At the r2SCAN+rVV10 level, Pb3Zn3Te5Se (Cm) shows an atomic volume of 33.1 Å³ per atom.
At the BEEF-vdW level, MoSi2-type Ti2Pd shows a heat of formation of -0.42 eV per atom.
According to TASK, rhombohedral Rb2SnTeO6 (R3, No. 146) (at the lattice parameters of K2SnTeO6) has a calculated band gap of 4.23 eV.
According to vdW-DF3-opt2, monoclinic copper lead arsenide (CuPb2As3) (Cc, No. 9) has a density of states within about 0.4 eV of the Fermi energy of 0.269 states/eV per atom.
At the HISS level, tetragonal Ti-Cu-Al compound TiCuAl6 (P4/mmm, No. 123) shows a density of states within about 0.2 eV of the Fermi energy of 0.415 states/eV per atom.
At the WC level, rhombohedral potassium rhodium fluoride (KRhF6) (R-3, No. 148) shows a density of states within about 0.2 eV of the Fermi energy of 0.826 states/eV per atom, a spin polarisation near the Fermi level of -99.99 % and a largest local spin magnetic moment μ_spin of 1.190 μB.
At the HSE06+D3 level, monoclinic In2TeS4 (C2/m, No. 12) (under biaxial strain of -2.25% in the (001) plane, other dimensions fixed) shows a calculated band gap of 1.83 eV.
According to AM05, orthorhombic zirconium hafnium nitride (Zr3HfN4) (Pmm2, No. 25) has a density of states within about 0.2 eV of the Fermi energy of 0.258 states/eV per atom.
According to HSE06, black orthorhombic CsPbI3 ((001) biaxial strain, ε = -0.5%) has a maximum first-shell bond length around cesium of 4.398 angstrom and an ε⊥ (normal to the (001) plane) of 0.399 %.
According to HSE06, monoclinic titanium niobium boride (Ti3NbB4) (Cm, No. 8) has a calculated band gap of 0.00 eV.
According to r2SCAN+rVV10, trigonal cesium potassium lead fluoride (CsKPbF6) (P312, No. 149) has an average electron effective mass of 1.22 m_e.
According to MS0, Sn4CO (P2/m) has an atomic volume of 19.0 Å³ per atom.
According to r2SCAN, orthorhombic La-Ag-Au compound LaAg3Au (Imm2, No. 44) has a density of states within about 0.4 eV of the Fermi energy of 0.406 states/eV per atom and a max. Γ phonon freq. (computed cell) of 190.3 1/cm.
According to r2SCAN, LiAgGa2S4 (I-4) has a total (electronic + ionic) dielectric constant of 8.1.
At the PBEsol level, monoclinic gold aluminum gallium oxide (Au3AlGa2O6) (C2/m, No. 12) shows an Au-site bond length averaged over the 2 nearest neighbours of 2.083 angstrom.
According to PBEsol, hexagonal Ba-Mg-Cu compound BaMgCu (P-6m2, No. 187) has a lowest zone-centre optic mode frequency (negative when imaginary) of 71.79 1/cm.